Simulation summary

Calculations on Bi2S2Se (space group R-3m) ([1-100] axis strained uniaxially by +1.6%) with CAM-B3LYP yield a calculated band gap of 4.0 eV.